DFT results

At the PBEsol with the coupling to phonons level, Ca3Pd4P4 (calcium palladium phosphide) (space group Pmmm, no. 47) shows a Sommerfeld constant γ of 11.84 mJ/(mol K²).